Simulation summary

PBEsol run on SrRuFeO6 (space group #162) (remark: not the ground state) finished: electronic DOS in a window of about ±0.4 eV centered on the Fermi energy = 0.442 states/eV per atom, spin polarisation in the vicinity of the Fermi level = -19.62 %, largest local spin magnetic moment μ_spin = 2.127 μ_B
r2SCAN run on Sb6AlN3As4 (space group #160) finished: electronic DOS in a window of about ±0.4 eV centered on the Fermi energy = 0.214 states/eV per atom
PBEsol run on ZrTiTa12W2 (space group #202) finished: electronic DOS in a window of about ±0.4 eV centered on the Fermi energy = 1.015 states/eV per atom
AM05 run on GeSb (space group Pmna) finished: electronic DOS in a window of about ±0.4 eV centered on the Fermi energy = 0.440 states/eV per atom